Simulation summary

Task: estimate the RPBE at r²SCAN's lattice result for the H_i–F_O complex in HfO2 (space group Pca2_1, #29) (charge -2, at a 3-fold site of O, C1 symmetry, local vibrational mode: the highest of 3).
Answer: harmonic wavenumber (96-site cell, one k-point) 1736 cm-1

Q: What does r²SCAN+rVV10 give for the band of the rock of CH3 bonded to C (mixed with the rock of CH2 bonded to C and N; N-C stretch of CH2 bonded to C and N; the highest in wavenumber of 7 such; one mode per cell) at the reacting site after the step O-H* + Hf(NEt2)4 → O-Hf(NEt2)3* + HNEt2 on hydroxylated (101) face of α-cristobalite SiO2 with 4.9 OH nm⁻² present as single silanols (slab model with a cell area of 1.6 nm²) (remark: not checked against measurements; the product may have lower forms)?
A: The infrared intensity (per cell, field normal to the surface) is 2.4 km/mol.